Computed values

orthorhombic Sc$_4$Se$_5$S (Fdd2) was studied in vdW-DF3-opt2 (remark: doubtful: it includes the strain energy of another functional's geometry), where its ΔH$_{mix}$ relative to Sc$_2$S$_3$ (Fddd) and Sc$_2$Se$_3$ (Fddd) equals 2.479 meV per atom.